Simulation summary

crystal & symmetry & system & theory & density of electronic states g(E) within roughly 0.2 eV on either side of the Fermi level [states/eV per atom] \\
\hline
2H-tantalum diselenide & P6$_{3}$/mmc & -3% uniaxial strain along [11-20], other dimensions held & optB88-vdW & 0.814 \\